DFT results

Crystal & Space group & Theory & Remark & Density [g/cm³] & expt. \\
\hline
Mg$_{3}$Pt$_{2}$Ag & #65 & r²SCAN & elastically unstable & 9.71 & - \\
Yb$_{2}$Ni$_{21}$B$_{6}$ & #225 & r²SCAN & - & 9.28 & - \\
Ba$_{2}$Ti$_{5}$O$_{9}$ & #25 & r2SCAN+U & - & 5.49 & - \\
Dy(H2PO2)3 & C2/m & r2SCAN+rVV10 & - & 2.99 & - \\
Ba4LaRu3O12 & Cm & r²SCAN & - & 6.45 & - \\
NbVMoO$_{6}$ & #15 & r2SCAN+U & - & 5.60 & - \\
YGaS$_{3}$ & #40 & r2SCAN+rVV10 & elastically unstable & 3.34 & - \\
InCrMo$_{2}$O$_{8}$ & #164 & r2SCAN+U & - & 4.04 & - \\
apatite-type Pb$_{5}$(AsO$_{4}$)$_{3}$Cl & - & r²SCAN & - & 7.25 & density 7.1 g/cm³ (mimetite) \\
BaPtO2 & Cmcm & r²SCAN & elastically unstable & 8.28 & - \\
Fe8Al3 & R-3m & r²SCAN & elastically unstable & 6.55 & - \\
SrNb$_{2}$F$_{11}$ & #72 & r²SCAN & - & 3.73 & - \\